DFT results

MoBa3N4 [Pbca] by r2SCAN, harmonic => lowest optical phonon at Γ (negative if imaginary) by r2SCAN 33 cm⁻¹, highest phonon at Γ without the LO shift by r2SCAN 860 cm⁻¹, lowest phonon among the waves that double the cell (negative if imaginary) by r2SCAN 22 cm⁻¹, most imaginary phonon (negative, or 0 if there is none) by r2SCAN 0 cm⁻¹, top of the phonon spectrum by r2SCAN 861 cm⁻¹, mean phonon frequency by r2SCAN 280 cm⁻¹